Computed values

SevenNet-l3i5 (machine-learned potential) predicts that TaNbP₂ (space group Imm2) has a mean atomic volume of 16.1 A^3/atom.
PET-OMat-S (machine-learned potential) gives Sr₂SbCl (space group P3m1) (lattice parameters set to Ca₂SbCl values) (remark: without LO-TO splitting) a maximum zone-center phonon frequency (no LO-TO splitting) of 231 1/cm.
PBE predicts that Al2O3 (space group R3m) (+1.6% uniaxial strain along [0001]) has a lowest optical-branch frequency at the BZ center (negative for an imaginary mode) of 215.1 1/cm, a mean high-frequency relative permittivity of 3.288, a long-wavelength index of refraction (isotropic average) of 1.813 and a double refraction (ne − no) of -0.028. Measurements on unstrained Al2O3 (phase not stated) find a size of the birefringence of 0.008. Measurements on unstrained Al2O3 (sapphire, R-3c) find an electronic permittivity of 3.071 (single crystal, extrapolated from visible refractive index, refractive index dispersion) and a refractive index of 1.762 (mean index).
HSE06@PBE predicts that ZnSiO3 (space group C2/m) (-2.25% uniaxial strain along [010]) has a theoretical minimum vertical band gap of 4.766 eV.
PBE predicts that In₃PAs₂ (space group Imm2) has a bulk modulus B of 52 GPa.
PBE+D3(BJ) predicts that MoPtS4 (space group P-3m1) (+2% uniaxial strain along [0001], other dimensions held) has an average DOS within approximately ±0.4 eV of the Fermi level of 0.346 states/eV per atom, an energy difference ΔE with respect to the unstrained lattice of 0.820 meV per atom and a longitudinal stress in uniaxial tension (+) or compression (−) of 0.910 GPa.
PET-OMat-S (machine-learned potential) gives YNdO₃ (space group P3m1) a mean atomic volume of 14.7 A^3/atom.
mBJ predicts that Mg2Zn4SSe5 (space group P3m1) (-0.8% biaxial strain in the (0001) plane) has a theoretical Eg of 2.89 eV.
PBE predicts that titanium orthosilicate (space group Cmmm) has a bulk modulus B of 236 GPa.
MACE-MPA-0 (machine-learned potential) predicts that Ga₂AlBP₄ (space group Pm) has a formation energy from the elements of -0.28 eV/atom.
LDA gives Ba₂TiVS₆ (space group P-3m1) (+1.5% (11-20) biaxial strain, out-of-plane dimension fixed) a mean distance to the closest neighbouring atom of 2.542 Å, a shortest Ti nearest-neighbour distance of 2.396 Å and a maximum first-shell Ti–neighbour separation r_max of 2.402 Å.
r2SCAN predicts that LiAgO (space group R3m) has a formation energy from the elements of -0.89 eV/atom.